formula & case & functional & remark & ΔE$_B$(Ga 2p) with respect to the pristine-film Ga average [eV] \\
\hline
non-crystalline InGaZnO$_4$ & Ga atom (neighbours O at 1.80, 1.83 and 1.84 Å; H at 1.66 Å; nearest metal Zn at 2.91 Å; 1.66 Å from the defect) at an O vacancy holding one H (charge +1; as H on metal; the missing O was bonded to 1 In, 1 Ga and 1 Zn; nearest metals Ga at 2.0 Å, Zn at 2.0 Å, In at 2.5 Å, Zn at 3.2 Å and In at 3.4 Å) & r2SCAN ΔSCF & not checked against measurements; a learned potential made the glass; without the cell's charged background, about 0.2 eV higher per unit of positive charge & -0.11 \\